Calculations on the reaction C5H13O3Si* + H* → C5H14O3Si at a full inhibitor layer of trimethoxy(propyl)silane (bound by Si(nPr)(OMe)3 + H* → SiC5H13O2* + CH4O; 2.8 per nm²) on amorphous SiO₂ film surface with an areal OH density of 4.1/nm² (1.45 nm² cell) with HSE06-D3(BJ)//r2SCAN+rVV10 (remark: r2SCAN+rVV10 missed its lab check on layers' densities and losses; a higher saddle may lie on the way; one patch of a glass that a learned potential made; the slab has a lower form) yield an activation barrier of 3.63 eV.
With HSE06-D3(BJ)//r2SCAN+rVV10, we obtain for the reaction Ge-H* + BCl3 → Ge-BCl2* + HCl on Ge(100)-(2×1), with one H on each dimer atom (1.28 nm² cell) (remark: r2SCAN+rVV10 missed its lab check on barriers) an activation barrier (from the adsorbed state) of 1.39 eV and a transition-state energy (relative to the separated reactants) of 0.97 eV.
Calculations on the reaction C4H10O3P* + H* → BuPO3H2 at a full inhibitor layer of butylphosphonic acid (bound by BuPO3H2 + OH* → PC4H10O3* + H2O; 3.3 per nm²) on amorphous HfO₂ film surface with an areal OH density of 6.7/nm² (1.19 nm² cell) with r2SCAN+rVV10 (remark: this method missed its lab check on layers' densities and losses; an unconfirmed saddle; one patch of a glass that a learned potential made; other bonds change too) yield an activation barrier of 0.83 eV.
Calculations on the etch step (*Si)SiF3 + *Ge-F → *Si + *Ge + SiF4(g) (SiF4 leaving, with a neighbour's F; once the site has reacted with 2 F2; Ge in place of one of the site's Si neighbours) on (2×1) Si(100) with F on every dimer atom, one each (1.18 nm² cell) with HSE06-D3(BJ)//r2SCAN+rVV10 (remark: r2SCAN+rVV10 missed its lab check on barriers) yield an activation barrier of 0.77 eV and a reverse barrier (from the adsorbed products) of 1.16 eV.